Simulation summary

Compound	System	Functional	Remark	Result
hydroxylated monoclinic HfO2(-111), with 2.3 terminal OH and 2.3 bridging OH per nm²	reaction O-Ta(NMe2)4* + H2O → O-Ta(NMe2)3(OH)* + HNMe2 (co-reactant's ligand exchange; following O-H* + Ta(NMe2)5 → O-Ta(NMe2)4* + HNMe2; the grafted Ta is bonded to one O and one OH of the surface), 1.31 nm² cell	rev-vdW-DF2//r2SCAN+rVV10	not checked against measurements	adsorption energy of the reactant before it reacts (negative values mean binding) -0.91 eV; energy of the separated products relative to the separated reactants -1.24 eV; reaction energy for the lowest-energy site found, between separated reactants and separated products -1.45 eV; pre-desorption reaction energy, from separated reactants to adsorbed products -0.21 eV
(101) surface of α-cristobalite SiO2 with a single-silanol density of 4.9 nm⁻²	etch step (*O)2SiCl2 + HCl(g) → (*O)SiCl3 + *OH (HCl breaking the Si-O back bond; once the site has reacted with 1 HCl), 1.63 nm² cell	rev-vdW-DF2//r2SCAN+rVV10	not checked against measurements	ΔE_ads prior to reaction (< 0 when bound) -0.41 eV; E(product) − E(separated reactants) 0.65 eV; reaction energy from separated reactants to product at the most favorable site found -0.03 eV
(110) face of rutile SnO2 without adsorbates	ligand transfer O* + BBr3 → O-BBr2* + Br*, which hands Br to a top Sn atom (originally bonded to 5 O), 1.29 nm² cell	RPBE//r2SCAN+rVV10	not checked against measurements; sensitive to the slab's thickness	ΔE_ads before reaction (negative if bound) 0.59 eV; E(product) − E(separated reactants) -1.64 eV
(0001) surface of β-Si3N4 covered by 6.0 NH2 and 6.0 NH per nm²	reaction N-H* + Ni(iPr-amd)2 → N-Ni(iPr-amd)* + HiPr-amd (first ligand exchange; iPr-amd = N,N'-diisopropylacetamidinato), 1.50 nm² cell	HSE06-D3(BJ)//r2SCAN+rVV10	not checked against measurements	adsorption energy of the reactant before it reacts (negative values mean binding) -0.96 eV; energy of the separated products relative to the separated reactants 0.69 eV; reaction energy for the lowest-energy site found, between separated reactants and separated products -0.10 eV; pre-desorption reaction energy, from separated reactants to adsorbed products -0.54 eV; energy required to desorb the gaseous product 1.23 eV
otherwise H-covered Ge(001)-2×1	reaction SiH2Cl2(g) → SiH2Cl* + Cl* (dissociative adsorption; SiH2Cl goes to the Ge atom and Cl to the Sn atom) at neighbouring atoms of two dimers in one row (bare Ge and bare Sn), 2.56 nm² cell	RPBE//r2SCAN+rVV10	not checked against measurements	adsorption energy of the reactant before it reacts (negative values mean binding) 0.38 eV; energy of the product relative to the separated reactants -0.65 eV
HfF4 (100) surface	ligand transfer F* + SiBr4 → Br* + SiFBr3, which hands Br to a top Hf atom (originally bonded to 6 F), 1.52 nm² cell	rev-vdW-DF2//r2SCAN+rVV10	not checked against measurements	ΔE_ads before reaction (negative if bound) -0.38 eV; energy of the adsorbed product state with respect to the separated reactants -0.41 eV; ΔE_rxn (separated reactants → separated products, lowest-energy surface configuration found) -0.21 eV
H-covered Ge(110)	reaction Si2H6(g) + H* → Si2H5* + H2(g) (exchange with a surface group; the molecule's Si atom gives one of its own H atoms to the leaving group, and takes the surface's) at a surface Ge atom, 1.36 nm² cell	HSE06-D3(BJ)//r2SCAN+rVV10	not checked against measurements	adsorption energy of the reactant before it reacts (negative values mean binding) -0.34 eV; energy of the separated products relative to the separated reactants -0.54 eV; pre-desorption reaction energy, from separated reactants to adsorbed products -0.58 eV; energy required to desorb the gaseous product 0.04 eV
2×2 adatom structure of clean Si(111)	reaction Si(SiH3)4(g) → Si(SiH3)3* + SiH3* (dissociative adsorption; Si(SiH3)3 goes to the Si adatom and SiH3 to the Si rest atom) at an adatom and the nearest rest atom (bare Si and bare Si), 1.54 nm² cell	RPBE//r2SCAN+rVV10	not checked against measurements	adsorption energy of the reactant before it reacts (negative values mean binding) 0.35 eV; energy of the product relative to the separated reactants -1.35 eV
amorphous AlOF	ligand transfer F* + AlCl2(CH3) → Cl* + AlFCl(CH3), which hands Cl to a top Al atom (originally bonded to 4 F and 2 O), 1.39 nm² cell	ωB97M-V//r2SCAN+rVV10	not checked against measurements; one site of one small amorphous model; the starting site has a lower form	ΔE_ads before reaction (negative if bound) -1.70 eV; ΔE (separated reactants → separated products) 0.04 eV; energy of the adsorbed product state with respect to the separated reactants -1.46 eV; E_des(product) 1.50 eV
otherwise clean InP(111)A with the 2×2 reconstruction	reaction AsH2C(CH3)3(g) + CH3* → AsHC(CH3)3* + CH4(g) (exchange with a surface group; the molecule's H atom bonds to the surface group's C atom, and the rest of the molecule stays on the surface) at a surface In atom, a neighbouring P bears H, 1.80 nm² cell	HSE06-D3(BJ)//r2SCAN+rVV10	not checked against measurements	adsorption energy of the reactant before it reacts (negative values mean binding) -1.04 eV; energy of the separated products relative to the separated reactants -1.38 eV; pre-desorption reaction energy, from separated reactants to adsorbed products -1.61 eV; energy required to desorb the gaseous product 0.23 eV
hydroxylated monoclinic-phase ZrO2(-111) at 4.5 bridging OH per nm²	reaction O-AlEt2* + H2O → O-AlEt(OH)* + C2H6 (co-reactant's ligand exchange; following O-H* + AlEt3 → O-AlEt2* + C2H6; the grafted Al is bonded to two O of the surface), 1.33 nm² cell	RPBE//r2SCAN+rVV10	not checked against measurements	ΔE_ads of the pre-reaction complex (negative when bound) -0.62 eV; net energy change from isolated reactants to isolated products at the most favorable site examined -2.34 eV
bare Pd(111) surface	reaction TiCl4 → TiCl3* + Cl* (dissociative adsorption), 1.05 nm² cell	rev-vdW-DF2//r2SCAN+rVV10	not checked against measurements; its electronic state is in doubt	adsorption energy of the reactant before it reacts (negative values mean binding) -1.63 eV; energy of the product relative to the separated reactants -1.75 eV; reaction energy at the most stable site found, from separated reactants to product -1.89 eV
hydroxylated cubic bixbyite In2O3(111) with 3.4 bridging OH groups per nm²	reaction O-Sn(OMe)3* + H2O → O-Sn(OH)(OMe)2* + MeOH (co-reactant's ligand exchange; following O-H* + Sn(OMe)4 → O-Sn(OMe)3* + MeOH; the grafted Sn is bonded to two O of the surface), 1.78 nm² cell	HSE06-D3(BJ)//r2SCAN+rVV10	not checked against measurements	adsorption energy of the reactant before it reacts (negative values mean binding) -1.20 eV; energy of the separated products relative to the separated reactants 0.12 eV; reaction energy for the lowest-energy site found, between separated reactants and separated products 0.03 eV; pre-desorption reaction energy, from separated reactants to adsorbed products -0.22 eV; energy required to desorb the gaseous product 0.34 eV
six-coordinate site of α-AlF3(01-12)	ligand transfer F* + AlCl(CH3)2 → Cl* + AlF(CH3)2, which hands Cl to a top Al atom (originally bonded to 6 F; already with 1 Cl in place of as many F), 1.92 nm² cell	r2SCAN+rVV10	not checked against measurements	ΔE_ads before reaction (negative if bound) -2.25 eV
β-ZrF4(100)	ligand transfer F* + HBr → Br* + HF, which hands Br to a top Zr atom (originally bonded to 6 F), 1.54 nm² cell	ωB97M-V//r2SCAN+rVV10	not checked against measurements	ΔE_ads before reaction (negative if bound) -0.58 eV; ΔE (separated reactants → separated products) 0.27 eV; energy of the adsorbed product state with respect to the separated reactants -0.20 eV; E_des(product) 0.47 eV
Si0.5Ge0.5(100)(2×1) with one Cl per dimer atom	etch step (*Si)SiCl3 + H(g) → *Si• + SiHCl3(g) (H• breaking the last Si-Si back bond; once the site has reacted with 2 Cl2), at a site where one Si atom starts bonded to Cl at 2.05, Cl at 2.06, Cl at 2.06, Si at 2.46 Å, 1.22 nm² cell	HSE06-D3(BJ)//r2SCAN+rVV10 with a CCSD(T) cluster correction	not checked against measurements; includes the strain of a crowded layer; one random arrangement of the alloy	ΔE_ads before reaction (negative if bound) -0.01 eV
monolayer MoS2, with one top S in 16 missing	reaction AlMe3 → AlMe2* + Me* (dissociative adsorption), 1.40 nm² cell	RPBE//r2SCAN+rVV10	not checked against measurements	adsorption energy of the reactant before it reacts (negative values mean binding) 0.30 eV; reaction energy at the most stable site found, from separated reactants to product 1.91 eV
fluorinated wurtzite ZnO(10-10), with 11.9 F per nm²	ligand transfer F* + ZrCl4 → Cl* + ZrFCl3, which hands Cl to a top Zn atom (originally bonded to 4 F and 1 O), 1.34 nm² cell	HSE06-D3(BJ)//r2SCAN+rVV10	not checked against measurements; other bonds change too; the surface is metastable, as it has a lower form	ΔE_ads before reaction (negative if bound) -2.21 eV
fluorinated α-Al2O3(0001), with 10.2 F per nm²	ligand transfer F* + SiCl4 → Cl* + SiFCl3, which hands Cl to a top Al atom (originally bonded to 2 O and 2 F; already with 1 Cl in place of as many F), 1.37 nm² cell	ωB97M-V//r2SCAN+rVV10	not checked against measurements; the starting surface has a lower form	ΔE_ads before reaction (negative if bound) -0.40 eV; energy of the adsorbed product state with respect to the separated reactants 0.31 eV; ΔE_rxn (separated reactants → separated products, lowest-energy surface configuration found) 0.71 eV
clean (110)-oriented In0.5Ga0.5As surface	reaction AsH3(g) → AsH2* + H* (dissociative adsorption; AsH2 goes to the Ga atom and H to the As atom) at two bonded surface atoms (bare Ga and bare As), 1.46 nm² cell	ωB97M-V//r2SCAN+rVV10	not checked against measurements; one random arrangement of the alloy	adsorption energy of the reactant before it reacts (negative values mean binding) -0.64 eV; energy of the product relative to the separated reactants -0.27 eV; reaction energy at the most stable site found, from separated reactants to product -0.73 eV
β-Ga2O3(010) hydroxylated to 5.8 terminal OH and 5.8 bridging OH per nm²	etch step *Ga + *OH + HBr(g) → *Ga-Br + H2O(g) (HBr turning OH into H2O), 1.37 nm² cell	rev-vdW-DF2//r2SCAN+rVV10	not checked against measurements	ΔE_ads prior to reaction (< 0 when bound) -0.36 eV; ΔE_rxn with reactants and products at infinite separation -0.11 eV; net energy change from separated reactants to separated products at the best site located -0.67 eV; energy change on forming the adsorbed products from the separated reactants -1.34 eV
otherwise clean AlN(10-10) surface	reaction Al(CH3)3(g) + NH2* → NH(Al(CH3)2)* + CH4(g) (exchange with a surface group; the two bonds swap partners) at a surface Al atom, a neighbouring N bears H, 1.23 nm² cell	rev-vdW-DF2//r2SCAN+rVV10	not checked against measurements	adsorption energy of the reactant before it reacts (negative values mean binding) -2.10 eV; energy of the separated products relative to the separated reactants -2.42 eV; pre-desorption reaction energy, from separated reactants to adsorbed products -2.68 eV; energy required to desorb the gaseous product 0.26 eV
LiF(100)	ligand transfer F* + SiHCl(CH3)2 → H* + SiFCl(CH3)2, which hands H to a top Li atom (originally bonded to 5 F), 1.18 nm² cell	ωB97M-V//r2SCAN+rVV10	not checked against measurements	ΔE_ads before reaction (negative if bound) -0.34 eV; ΔE_rxn (separated reactants → separated products, lowest-energy surface configuration found) 1.14 eV
ZnF2 (110) surface	ligand transfer F* + NbCl5 → Cl* + NbFCl4, which hands Cl to a top Zn atom (originally bonded to 5 F), 1.65 nm² cell	rev-vdW-DF2//r2SCAN+rVV10	not checked against measurements	ΔE_ads before reaction (negative if bound) -1.35 eV; energy of the adsorbed product state with respect to the separated reactants -1.41 eV; ΔE_rxn (separated reactants → separated products, lowest-energy surface configuration found) -0.51 eV